Simulation summary

orthorhombic MoIrCoNi [#47], +3% shear strain between [100] and [001] | MACE-MPA-0 (machine-learned potential) | energy difference ΔE with respect to the unstrained lattice: 4.664 meV atom⁻¹ | shear stress τ: 3.876 GPa
hexagonal CoTe (cobalt(II) telluride) [#194], +1.5% biaxial strain in the (0001) plane | MACE-MPA-0 (machine-learned potential) | energy difference ΔE with respect to the unstrained lattice: 5.235 meV atom⁻¹ | ⟨σ_∥⟩ (tension positive): 3.086 GPa